DFT results

| Formula | Space group | Theory | Result |
|---|---|---|---|
| Ag1 As2 In3 Se2 | P4̄m2, #115 | r2SCAN+rVV10 | calculated VBM–CBM gap 0.00 eV |
| Al2 Ge2 Mo1 Re1 | P4mm, #99 | DFT (r2SCAN) | heat of formation -0.22 eV atom⁻¹ |
| Sc2HfZrN4 | P4/mmm | DFT-PBEsol | ρ(300 K) 9.3 μΩ-cm |
| Cu3Sn4Te2I7 | P3m1 | a calculation of effective masses (r2SCAN on HSE06+D3's structure, without spin-orbit coupling) | average hole effective mass 0.81 m₀; electron effective mass for density of states calculations 0.43 m₀; effective electron mass m_n* in the direction of lowest mass 0.24 m₀; energy of the next band above the CBM at the same k-point, relative to the CBM 0.34 eV; hole DOS mass 0.90 m₀; m_h* along the lightest direction 0.54 m₀ |